{"formula": "YAu5As", "sg": "P4/mmm", "xc": "DFT (LDA)", "remark": "doubtful: it includes the strain energy of another functional's geometry", "energy of formation [eV per atom]": -0.2}
{"formula": "cobalt(II) sulfide", "sg": "F-43m", "xc": "v2-sregTM", "theoretical band gap [eV]": 0.0}
{"formula": "K2TeCl4", "sg": "I4/mmm", "xc": "DFT-PBEsol", "mean electron mass [electron masses]": 0.74}
{"formula": "half-Heusler CuMgSb", "xc": "LAK", "remark": "doubtful", "density of states within about 0.4 eV of the Fermi level [states/eV per atom]": 0.105}